Computed values

HSE06//r2SCAN+rVV10 run on diamond(111), with one H on each top C atom, after adsorbing 2.3 H per nm², removal of one surface atom as CH(g), simulation cell with a 0.88 nm² cross-section parallel to the surface (remark: not checked against measurements; a rebuilt layer, which a real surface needn't reach; an upper bound) finished: removal energy (at the easiest site found, with any ligands taken from the surface) = 10.38 eV
RPBE//r2SCAN+rVV10 run on I-covered Cu(111) at a coverage of 13.7 I atoms/nm², starting from the clean surface, removal of one surface atom as CuI(g), simulation cell with a 0.66 nm² cross-section parallel to the surface (remark: not checked against measurements; a rebuilt layer, which a real surface needn't reach; an upper bound; r2SCAN+rVV10's magnetism here may be an artefact) finished: removal energy (at the easiest site found, with any ligands taken from the surface) = 2.29 eV